Simulation summary

Task: estimate the r²SCAN result for Am$_{2}$Zr$_{2}$O$_{7}$ (space group Fd-3m, cubic).
Answer: E$_{VBM}$ − E$_{VBM}$(opposite spin) 2.30 eV and spin splitting between the conduction band edges 1.16 eV